Computed values

We ran ωB97M-V/SMD//B3LYP-D4 with no outer waters on [Mn(C6H5O7)(OH)(H2O)4]²⁻(aq) (distorted octahedral, sextet, ligand bound by 1 carboxyl O, protonated at alcohol O; ligand, in any protonation state: citrate) and found that its intrinsic atomic orbital charge on Mn is 1.43 e, its intrinsic atomic orbital charge on the citrate ligand is -2.60 e, its mean intrinsic atomic orbital charge per water ligand is -0.02 e, its intrinsic atomic orbital charge on the hydroxide ligand is -0.75 e, its intrinsic atomic orbital charge on the most positive H is 0.418 e and its spin population on Mn is 4.79.